Calculated properties

rock-salt MgO, $\mathrm{Al_{Mg}}$-$\mathrm{N_{O}}$ / HSE06 hybrid DFT (remark: Al_Mg–N_O(+4) may not be converged; N_O(+4) may not be converged) / association energy for Fermi energy at the valence band edge (positive if bound) -0.81 eV